compound, system, theory, effective coordination number of La, mean bond length of La [Å], effective coordination number of Hf, mean bond length of Hf [Å], effective coordination number of O, mean bond length of O [Å]
La-doped antipolar orthorhombic Pbca HfO2 with 12.5% La on the cation sites and 3.12% charge-compensating O vacancies on the O sites, "+2% biaxial strain relative to the polar phase's (001) plane, lowest-energy orientation for this phase, one Hf28La4O62 SQS cell", r2SCAN+rVV10, 7.0, 2.434, 6.5, 2.137, 3.2, 2.148